First-principles data

RPBE//rev-vdW-DF2 gives NH2/Mo(321) with 1.2 preadsorbed C6H5C2H5 per nm² (1.67 nm² cell, PhEt: ethylbenzene) (remark: the same calculation in rev-vdW-DF2 missed its lab check on clean surfaces; the clean surface's cell may differ in width) a shift in adsorption energy vs. the clean surface (positive if weaker) of 0.04 eV. ωB97M-V/SMD//B3LYP-D4 predicts that Ti-N scission by HF at an oxidized Ti nitride surface (aqueous, cluster model TiF3-NH2) (3 further explicit waters, etchant at 1 mol/L, a path on which the metal first binds the new group) (remark: this method missed its lab check; the metal has fewer neighbors than in many solids, so may react far more easily than its film; the metal may hold too few waters; ωB97M-V's barriers on metals are below measured ones) has an activation free energy at 25 °C (largest rise from the reactants or any earlier minimum) of 63.7 kJ mol⁻¹ and a log10 of the per-bond transition state theory rate in s⁻¹ at 25 °C in 1 M etchant of 1.6. PBEsol ΔSCF on r²SCAN geometries gives an O atom (bonded to 2 Hf at 2.19 to 2.29 Å and 3 Ti at 2.21 to 2.38 Å; 1.4 Å outside the electrode's outer plane) in a stack of metal-insulator-metal stack (amorphous HfO2, TiN(111) electrodes, O excess of 5.2 atoms/nm²) (remark: atoms' shifts narrowly missed their lab check; one small model of the interface; the stack has a lower, rebuilt form; the oxide's binding energies are probably too high) an O 1s XPS peak position in binding energy (EF = 0, calibrated to one measured peak) of 531.68 eV. DFT (r2SCAN) predicts that an O atom (neighbours Ga at 1.92 Å (which has 4 O), Ga at 1.92 Å (4 O), Zn at 2.04 Å (5 O), Zn at 2.08 Å (4 O)) in amorphous Ga-Zn oxide (Ga:Zn = 1:1) (defect-free, quenched sample 3) (remark: not checked against measurements; a learned potential made the glass) has an O 1s XPS binding energy shift (initial-state approximation) referenced to the mean of all O sites in the defect-free film of 0.51 eV. DFT (r2SCAN) gives vacancy-assisted nickel migration in hexagonal NbB2 (space group P6/mmm) (on Nb's site, paired with a vacancy of Nb) (remark: not checked against measurements; the ideal crystal is unstable in this method; activation energies built on it missed their lab check) a migration barrier within the (001) plane of 4.69 eV, an upper limit on the migration energy for diffusion in all three dimensions of 7.25 eV and a highest transition-state energy among the impurity hops, referenced to the ground-state impurity–vacancy complex of 4.69 eV. rev-vdW-DF2 gives a H2 adsorbate on Al-terminated Al3Ta(110) bearing 21.5 H atoms nm⁻² (1.4 nm² cell) (remark: the layer is metastable) a q_Bader(ads) of 0.00 e, an adsorption-induced work function change of -0.01 eV and a highest harmonic wavenumber of the adsorbate of 4260 cm-1. B3LYP-D4/C-PCM gives the second intermediate in the aqueous cleavage of the Si-N bond of Si(NH2)2(OH)-N(SiH3)2 (a cluster model of silicon nitride) by H3PO4 with H3O⁺ (3 further explicit waters, etchant at 1 mol/L, its parts already together, associative path; at this point: adduct) a Si-N bond distance (bond to the leaving group) of 1.739 Å. LC-ωPBE-D3(BJ)/SMD//B3LYP-D4 predicts that Ge-H oxidation of GeH3-H by ClO⁻(aq) (3 further explicit waters, etchant at 1 mol/L, one-step oxidation) (remark: this method missed its lab check; B3LYP-D4 and ωB97M-V disagree, so the saddle may be misplaced; only the oxidant's O transfer was searched, and its Cl transfer may be much faster; ωB97M-V's barriers for Ge and SiGe are far above those from measured etch rates) has an activation free energy at 25 °C (largest rise from the reactants or any earlier minimum) of 160.7 kJ mol⁻¹ and a log10 of the per-bond transition state theory rate in s⁻¹ at 25 °C in 1 M etchant of -15.4. HSE06-D3(BJ)//r²SCAN+rVV10 predicts that the etch step (*N)(*O)2Si(NH2) + HF(g) + NH3(g) → (*N)(*O)2SiF + NH3(g) + NH3(g) (HF replacing NH2, with NH3 as the proton's relay) on amorphous Si2N2O with NH2, OH and NH surface densities of 1.7, 3.4 and 3.4 nm⁻², respectively (at the Si that starts bonded to O at 1.63, O at 1.64, N at 1.71 and N at 1.72 Å, whose 1.71 Å bond breaks, 1.18 nm² cell) (remark: not checked against measurements; its edge-sharing tetrahedra may be unusually reactive; one patch of a glass that a learned potential made; one site of one small amorphous model; the surface is metastable, as it has a lower form) has an energy of the separated products relative to the separated reactants of -0.82 eV, a final-state energy relative to the separated reactants (products still adsorbed) of -2.14 eV and a product desorption energy (total for both gas molecules) of 1.32 eV. r²SCAN ΔSCF on HSE06 geometries predicts that a C atom (bonded to 3 Si at 1.79 to 1.80 Å; 1.7 Å from the defect's centre; 0.4 Å into the 4H-SiC from the interface) at interstitial H (charge -1; 1.2 Å into the amorphous SiO2 from the interface) in a stack of SiO2 on 4H-SiC(1-100) (remark: atoms' shifts narrowly missed their lab check; one small model of the interface; its carriers may lie in a trap of the stack's own; the H stays a proton, with its electrons on the stack's own atoms) has a C 1s binding energy minus its average over interior sites of the 4H-SiC without the defect of -2.04 eV. B3LYP-D4/C-PCM gives the second intermediate in the aqueous cleavage of the Ge-Ge bond of Ge(GeH3)(OH)2-GeH3 (a cluster model of germanium) by water (4 further explicit waters, in pure water, associative path; at this point: with the bond broken and a new group on the center) a Ge–Ge_LG distance (LG: leaving group) of 4.027 Å. r²SCAN+rVV10 predicts that the reaction O-H* + Zr(NEtMe)4 → O-Zr(NEtMe)3* + HNEtMe (first ligand exchange) on hydroxylated hexagonal La2O3(0001), with 10.0 OH per nm² (1.20 nm² cell) (remark: this method missed its lab check on barriers; crowded by its periodic images) has an energy barrier measured from the adsorbed state of 0.21 eV, an ETS − E(separated reactants) of -1.77 eV and an Eb,rev referenced to the adsorbed products of 0.43 eV. hybrid DFT (HSE06) gives a complex of substitutional beryllium on the boron site and substitutional magnesium on the boron site in c-BN (charge -1, spin 1/2, about Cs symmetry) a net unpaired spin on all boron atoms combined of -0.01 electrons, a net unpaired spin on all beryllium atoms combined of 0.00 electrons, a net unpaired spin on all magnesium atoms combined of 0.03 electrons and a net unpaired spin on all nitrogen atoms combined of 0.98 electrons. LDA on r²SCAN+rVV10 geometries gives a shorted metal-ferroelectric-metal structure of Pca2_1 Hf0.5Zr0.5O2(001) with O-terminated IrO2(100) as top and bottom electrodes (8 cation planes thick, ordered alloy, rutile IrO2 strained to fit the film, abrupt single-domain model, polarization counted from cubic fluorite, with 1/2 O removed for each outermost cation at its top interface, polarized toward the top interface) (remark: not checked against measurements; an electrode reconstructed; the film became distorted at an interface; the reference film became distorted at an interface; includes any change in the interface's reconstruction) an uncorrected ΔE_red (stoichiometric → reduced interface, vs. O2 at 0 K) of 3.39 eV per O removed. LC-ωPBE-D3(BJ)/SMD//B3LYP-D4 with no outer waters gives the aqueous conversion of [Zr(H3SiO4)(OH)2(H2O)3]⁺ (distorted octahedral, singlet, ligand bound by 1 O, protonated at O ×3) to [Zr(H3SiO4)(OH)2(H2O)5]⁺ (dodecahedral, singlet, ligand bound by 1 O, protonated at O ×3) (balanced by liquid water; ligand, in any protonation state: silicate) (remark: not checked against measurements) a standard Gibbs energy change (ΔG°, 25 °C) of 51.0 kJ mol⁻¹. r²SCAN-D4/SMD//B3LYP-D4 predicts that the wet-etch step in which H3PO4 in water breaks the Si-O bond of the SiO2 cluster model Si(OH)3-OSi(OH)3 (6 further explicit waters, etchant at 1 mol/L, associative path) (remark: this method missed its lab check) has a ΔG(separated reactants → reactant complex) at 25 °C of -9.6 kJ mol⁻¹, a ΔG‡(TS1) vs. separated reactants (Si–O formation, 25 °C) of 52.9 kJ mol⁻¹, a Gibbs free energy of the intermediate (adduct) relative to the separated reactants at 25 °C of 44.9 kJ mol⁻¹, a G(TS2) − G(separated reactants) for Si–O bond breaking with H transfer at 25 °C of 53.2 kJ mol⁻¹ and a Gibbs energy ΔG of the post-reactive complex relative to the reactants at infinite separation (25 °C) of 6.5 kJ mol⁻¹. RPBE ΔSCF on r²SCAN+rVV10 geometries gives a Cl atom (bonded to Ga; one of 3 alike) of intact adsorbed GaCl3 on Ru(0001), with a full layer of H in fcc hollows (coverage 0.99 per nm²) (remark: its lab check passed, but had no case like this) a BE(Cl 2p3/2) relative to the Fermi edge with single-line experimental calibration of 197.62 eV. DFT (r2SCAN) gives a free-standing 1.35 nm diameter [2-1-10] nanowire of Al3Ir (space group P63/mmc) (40 atoms per repeat, as Al30Ir10) (remark: this method missed its lab check on elements' work functions) a workfunction ϕ of 4.49 eV. r²SCAN+rVV10 predicts that the reaction Si-O + H2 → Si-H + H-O of one molecule with one Si-O bond in amorphous Hf2Si2O5N2 (at one 1.63 Å bond picked as typical, with the attacked Si bonded to 1 O and 3 N, and the leaving O to 2 Si at an angle of 132° to the bond) (remark: not checked against measurements; a learned potential made the glass; the search is unsure in glasses with a metal) has an encounter complex energy relative to the infinitely separated molecule and glass of -0.23 eV. DFT-PBEsol predicts that HfO2 + 6.25 at.% Y (cation basis), orthorhombic Pbca, antipolar, with 1.56% of O sites empty to balance the dopant charge (clamped to the polar phase's (001) plane at +3% biaxial strain, in its own lowest orientation, one quasi-random Hf30Y2O63 cell) (remark: not checked against measurements) has a pseudocubic short-axis length of 4.904 Å, an intermediate edge length of the pseudocubic cell of 5.184 Å and a longest edge of the pseudocubic cell of 5.398 Å. r²SCAN+rVV10 predicts that an unsaturated bond on a Si atom bonded to three other Si atoms, close to the interface of HfSiO4 on Si(001) (0.6 Å into the Si from interface 1, the upper (001) face of Si against HfSiO4, total charge 0, reaction: Si-H + HF → Si-F + H2) (remark: one path at one site in one model; not checked against measurements) has an activation energy of the forward reaction of 1.29 eV, a reverse energy barrier of 1.55 eV and a ΔE_rxn of -0.26 eV. HSE06 on r²SCAN+rVV10 geometries predicts that rock salt GaN with Li on 4.17% of the cation sites and Ta on 4.17% of the cation sites (stress-free, one quasi-random Ga44Li2Ta2N48 cell) (remark: this method missed its lab check) has a calculated energy band gap (counting any defect levels) of 2.1 eV. optB86b-vdW on r²SCAN geometries gives Ir on Al's site in TiAlN2 (space group I41/amd) (an ordered alloy) (remark: not checked against measurements) a defect formation energy of dissolved Ir, chemical potentials fixed by bulk Ir and bulk Al of 4.91 eV. HSE06-D3(BJ)//r²SCAN+rVV10 predicts that the reaction Zr(hfac)4* → Zr vacancy + Zr(hfac)4(g) at a top Zr atom (originally bonded to 6 F; already out on the surface, 6.4 Å from its lattice site) on fluorinated m-ZrO2(-111) with 18.0 F/nm² (in a rebuilt form of the surface, 1.33 nm² cell) (remark: not checked against measurements; crowded by its periodic images; the last uptake includes an O atom's return to its site; the surface has many rebuilt forms, and lower ones may exist; the surface is metastable, as it has a lower form) has an energy cost of releasing the etch product from the surface into the gas phase of 2.32 eV. DFT (LDA) gives Mg and Hf co-doped wurtzite GaN (16.7% and 16.7% of cation sites, respectively) ((0001) film at 0% biaxial strain, one quasi-random Ga32Mg8Hf8N48 cell) (remark: the same calculation in r2SCAN+rVV10 missed its lab check) a high-frequency dielectric constant perpendicular to the c axis of 5.97 and a high-frequency dielectric constant parallel to the c axis of 6.19. DFT (r2SCAN) gives wurtzite AlN with Mg on 16.7% of the cation sites and Ti on 16.7% of the cation sites ((0001) film at +1% biaxial strain, one quasi-random Al32Mg8Ti8N48 cell, lowest unconstrained path found for polarization reversal in 48 formula units) (remark: not checked against measurements) a switching barrier Eb of 62.4 meV per formula unit. DFT (r2SCAN) gives amorphous W64B20N16 with one added Ti atom (relaxed from the largest voids, mean over sites) (remark: a learned potential made the glass) a net atomic charge of Ti at its resting site from Bader analysis of 1.45 e, a Bader volume of Ti at its equilibrium site of 8.3 Å3, a local moment on the Ti atom at its resting site of 0 μ_B and an equilibrium distance between Ti and the closest atom of 2.04 Å. r²SCAN with HSE06 band edges predicts that substitutional iridium on the barium site in rhombohedral TiBaO3 (space group R3m) (with the pure elements as reservoirs) (remark: not checked against measurements) has a midgap formation energy of 8.32 eV and a most stable charge state with the Fermi level at midgap of 1 e. r²SCAN+rVV10//rev-vdW-DF2 predicts that the reaction SiH3N(CH3)2* → SiH2N(CH3)2* + H* on Si-terminated tetragonal MoSi2(112) precovered with 4.0 N(CH3)2 per nm² (1.24 nm² cell) (remark: the same calculation in rev-vdW-DF2 missed its lab check on clean surfaces' barriers; the surface itself rearranges; it binds differently on the clean surface) has a transition-state destabilization relative to the clean surface, both energies referenced to the gas (positive = less stable) of 1.62 eV. ωB97M(2) with measured sublimation enthalpies and rev-vdW-DF2's formation energy of the solid gives the reaction 2 Ni(PF3)4(g) + 27 AlH3(N(CH3)3)(g) → Ni2Al3(s) + 24 AlF(g) + 27 N(CH3)3(g) + 57/2 H2(g) + 8 PH3(g) (remark: the same calculation in ωB97M-V missed its lab check) a ΔH_rxn(298 K) of 20.73 eV. HSE06 ΔSCF on r²SCAN geometries predicts that a complex of substitutional hafnium on the aluminum site and substitutional scandium on the aluminum site in wurtzite AlN (charge +1, atom: Sc with 5 N at 2.02 to 2.81 Å, part of the defect) (remark: such values missed their lab check, which had only other elements) has a Sc 2p XPS chemical shift vs. Sc on the Al site (q = 0) of 0.52 eV. rev-vdW-DF2 gives the NH2 + O → NH + OH reaction with all species adsorbed on Si/Ti-terminated Ti5Si3(0001) (remark: the program warned about an electronic state; a much lower path may exist) a nitrogen-hydrogen distance in the activated complex (bond being broken) of 1.64 Å, a hydrogen-oxygen distance in the activated complex (bond being formed) of 1.04 Å, a magnitude of the TS imaginary frequency with the slab atoms held fixed of 204 cm-1, a transition-state net Bader charge of the adsorbate of -1.95 e and a change in forward activation energy on including zero-point energy of -0.04 eV.